Computed values

- Bi2IrFeO6 (P4mm): MACE-MPA-0 (machine-learned potential) lowest optical-branch frequency at the BZ center (negative for an imaginary mode) -99.18 cm-1
- Eu3Rh9Pb3Ge2 (P-62m): PBE+U cell volume per atom 18.9 Å³/atom
- Sr3ZrRuO7 (I4mm): PBEsol (remark: doubtful) near-Fermi-level density of states (DOS, window half-width ≈ 0.4 eV) 0.274 states/eV per atom
- Rb4ZnPAs (R3m), on the lattice of K4ZnPAs: revTPSS theoretical electronic band gap 1.13 eV
- Si2CO6 (C2): MACE-MPA-0 (machine-learned potential) lowest optical-branch frequency at the BZ center (negative for an imaginary mode) 132.6 cm-1
- Sc2In3BN6 (Cm): WC theoretical electronic band gap 0.87 eV
- CsHgSbSe3 (Cmc21), -1% biaxial strain in the (100) plane: LDA theoretical electronic band gap 0.82 eV; vs observed: unstrained CsHgSbSe3 (orthorhombic): band gap = 1.65 eV
- NbWS3Se (P3m1), +2.4% biaxial strain in the (0001) plane: GFN1-xTB (tight binding) energy difference ΔE with respect to the unstrained lattice 11.04 meV atom⁻¹, mean in-plane stress σ_∥ (positive = tensile) 4.017 GPa
- Y2Pd8GaAl (Cmmm): PBEsol formation energy from the elements -0.81 eV per atom
- Sr2BiNbO6 (P4/mmm): PBE a-axis lattice constant 4.278 Å, length of lattice vector c 8.509 Å, D_calc 6.112 g/cm^3, mean nearest-neighbor separation 2.244 Å
- CdSb (Pmmm): r2SCAN near-Fermi-level density of states (DOS, window half-width ≈ 0.2 eV) 0.498 states/eV per atom, average v_F 12.09 10⁵ m/s
- GeSi5C6 (P3m1): GFN1-xTB (tight binding) theoretical electronic band gap 2.33 eV
- W2Se3S, atomically thin sheet: PW91 (remark: doubtful) E_vac − E_CBM 3.87 eV
- FeIrNi2 (Pmm2), at 3 GPa: PBE spin polarization around the Fermi energy -1.25 %, largest atomic spin magnetic moment 2.901 Bohr magnetons
- NiClI, atomically thin sheet: PBEsol (remark: doubtful) work function 4.73 eV
- In3AlSb2P2 (Amm2): PET-OMat-S+D3(BJ) (machine-learned potential) cell volume per atom 28.5 Å³/atom
- FeCo2Ga (Cmmm), +3% biaxial strain in the (001) plane, other dimensions held: SevenNet-0 (machine-learned potential) energy difference ΔE with respect to the unstrained lattice 22.56 meV atom⁻¹, mean in-plane stress σ_∥ (positive = tensile) 9.801 GPa
- GeHf2O6 (C222), at 0.5 GPa: PBE effective mass of electrons 0.62 m0
- MgSc2PbO6 (P-6m2): MACE-MPA-0 (machine-learned potential) (remark: without LO-TO splitting) ω_max(Γ) 620 cm-1
- CsLi2CuO2 (I4/mmm): MACE-MPA-0 (machine-learned potential) lowest optical-branch frequency at the BZ center (negative for an imaginary mode) 23.89 cm-1
- AgBiS2 (R-3m), +3.6% uniaxial strain along [11-20]: WC energy difference ΔE with respect to the unstrained lattice 5.657 meV atom⁻¹, longitudinal stress in uniaxial tension (+) or compression (−) 2.373 GPa
- CdIn (P-6m2): rev-vdW-DF2 theoretical electronic band gap 0.00 eV
- HfCrCSi (R3m): LDA near-Fermi-level density of states (DOS, window half-width ≈ 0.2 eV) 0.600 states/eV per atom, average v_F 2.334 10⁵ m/s
- Pb3Se2Te (Immm), -2.4% uniaxial strain along [010]: PBE (remark: doubtful) effective mass of electrons 0.13 m0
- GeSi3 (P3m1), +2.4% biaxial strain in the (0001) plane: PET-OMat-S (machine-learned potential) energy difference ΔE with respect to the unstrained lattice 13.96 meV atom⁻¹, mean in-plane stress σ_∥ (positive = tensile) 4.293 GPa
- cubic CoGe: PBE cell volume per atom 12.6 Å³/atom
- Ti4Cr2CN (P-3m1): PET-OMat-S (machine-learned potential) cell volume per atom 12.8 Å³/atom
- AuCu I, +2% biaxial strain in the (001) plane, other dimensions held: r2SCAN+D4 theoretical electronic band gap 0.00 eV
- tetragonal LiH2N, +2.25% shear strain between [001] and [110]: PBE0@PBE theoretical electronic band gap 5.58 eV
- In2Ga2P3As (R3m), -1.5% uniaxial strain along [0001]: rSCAN theoretical E_g (direct) 0.658 eV
- B1 InSe: rVV10 theoretical electronic band gap 0.00 eV; vs observed: InSe (phase not stated): band gap = 1.27 eV (single crystal, n-type, long-wavelength photoresponse cut-off, photocurrent spectrum cut-off)
- marcasite-type OsP2, -1% uniaxial strain along [100]: r2SCAN energy difference ΔE with respect to the unstrained lattice 1.734 meV atom⁻¹, longitudinal stress in uniaxial tension (+) or compression (−) -3.745 GPa